{"formula": "Bi3TlCs4", "sg": "Pmm2", "xc": "r2SCAN+SOC", "electronic DOS in a window of about ±0.4 eV centered on the Fermi energy [states/eV per atom]": 0.413}